## bond scission in CH3CH* yielding CH2CH* + H* on Si-terminated HfSi(210) (axes chosen so that b < c < a)
harmonic transition-state theory on rev-vdW-DF2 results
remark: this method missed its lab check on barriers
log10 kf(200 °C) in s⁻¹: 5.9
log10 kf(300 °C) in s⁻¹: 7.2
log10 kf(400 °C) in s⁻¹: 8.1
300 °C reverse rate constant per site at unit coverages, log10(k/s⁻¹): 9.4

## reaction RhCp(CO)2* → RhCp(CO)* + CO* on Rh(211) precovered with 11.2 H per nm², 1.78 nm² cell
harmonic transition-state theory on r2SCAN+rVV10//rev-vdW-DF2 results
remark: the same calculation in rev-vdW-DF2 missed its lab check on clean surfaces' barriers; an adsorbate's ring lies on the surface, and has nearly left its metal; the slab's lower magnetic state isn't used; may be too fast, as any rise to the separated fragments isn't counted
log10 kf(200 °C) in s⁻¹: 11.7
log10 kf(300 °C) in s⁻¹: 12.0
log10 kf(400 °C) in s⁻¹: 12.2